triclinic C15H10ClFO3S in P-1
functional: r2SCAN+rVV10
average net Bader charge per C atom: 0.08 e
average net Bader charge per H atom: 0.09 e
average net Bader charge per O atom: -1.30 e
average net Bader charge per S atom: 2.70 e
average net Bader charge per Cl atom: -0.25 e
average net Bader charge per F atom: -0.69 e

orthorhombic Sc4CuS2 in Cmcm
functional: r2SCAN
average net Bader charge per Sc atom: 1.41 e
average net Bader charge per Cu atom: -2.25 e
average net Bader charge per S atom: -1.70 e

monoclinic KTl2NiBr6 in P2_1/c
functional: r2SCAN+U+rVV10
average net Bader charge per K atom: 0.83 e
average net Bader charge per Tl atom: 0.77 e
average net Bader charge per Ni atom: 1.04 e
average net Bader charge per Br atom: -0.57 e

tetragonal Ba2LaIrO6 in P4_2/m
functional: r2SCAN
average net Bader charge per Ba atom: 1.58 e
average net Bader charge per La atom: 2.06 e
average net Bader charge per Ir atom: 2.07 e
average net Bader charge per O atom: -1.22 e

SrCaCu2H6 in C2/c
functional: r2SCAN
average net Bader charge per Sr atom: 1.52 e
average net Bader charge per Ca atom: 1.48 e
average net Bader charge per Cu atom: 0.18 e
average net Bader charge per H atom: -0.56 e

orthorhombic Cs2Au2ZrTe4 in C222
functional: r2SCAN+rVV10
average net Bader charge per Cs atom: 0.77 e
average net Bader charge per Au atom: -0.39 e
average net Bader charge per Zr atom: 1.69 e
average net Bader charge per Te atom: -0.61 e

orthorhombic BaYAuSi3 in Fmmm
functional: r2SCAN
average net Bader charge per Ba atom: 1.22 e
average net Bader charge per Y atom: 1.69 e
average net Bader charge per Au atom: -1.28 e
average net Bader charge per Si atom: -0.54 e

orthorhombic Ca16Mg3Sn13 in Amm2
functional: r2SCAN
average net Bader charge per Ca atom: 1.33 e
average net Bader charge per Mg atom: 1.43 e
average net Bader charge per Sn atom: -1.96 e

Ca2GaAlO5 in Ima2
functional: r2SCAN
average net Bader charge per Ca atom: 1.58 e
average net Bader charge per Ga atom: 1.88 e
average net Bader charge per Al atom: 2.59 e
average net Bader charge per O atom: -1.53 e

BaLa3S4 in P63/mmc
functional: r2SCAN+rVV10
average net Bader charge per Ba atom: 1.30 e
average net Bader charge per La atom: 1.61 e
average net Bader charge per S atom: -1.54 e

cubic Ba2CdReO6 in Fm-3m
functional: r2SCAN
average net Bader charge per Ba atom: 1.61 e
average net Bader charge per Cd atom: 1.36 e
average net Bader charge per Re atom: 2.83 e
average net Bader charge per O atom: -1.24 e

Sr3AsP in P21/c
functional: r2SCAN+rVV10
average net Bader charge per Sr atom: 1.38 e
average net Bader charge per As atom: -2.07 e
average net Bader charge per P atom: -2.06 e